Computed values

Within PET-MAD-S 1.6 (machine-learned potential), silver cadmium iodide (Ag2CdI4) [P-42m, tetragonal] is found to have a lowest zone-center optical phonon frequency (negative if imaginary) of 25.62 cm⁻¹.
Within PBEsol, Mg4Cd2SOTe4 [C2, monoclinic] is found to have a theoretical VBM–CBM gap of 1.04 eV.
Within PBEsol, Ti2Mn2Ru [R-3m] (remark: without LO-TO splitting) is found to have a highest phonon wavenumber at q = 0 (without LO–TO splitting) of 303 cm⁻¹.
Within PBEsol, Ba2NaAuO4 [P4/mmm] is found to have a formation energy from the elements of -1.83 eV atom⁻¹.
Within r2SCANh, AlGaN2 [P-4m2, tetragonal] (under biaxial strain of +0.8% in the (001) plane) is found to have a theoretical smallest direct gap of 3.944 eV.
Sn2ZnMgAs4 [I-4, tetragonal] was studied in HSE06, where its theoretical VBM–CBM gap equals 0.91 eV.
SnNa2Cl5F [Cm, monoclinic] was studied in r²SCAN, where its formation energy from the elements equals -1.77 eV atom⁻¹.
Ag2SrGeS3Se [P1, triclinic] was studied in PBEsol (remark: doubtful: the gap is so narrow that the bands may be inverted), where its electron effective mass equals 0.23 m0.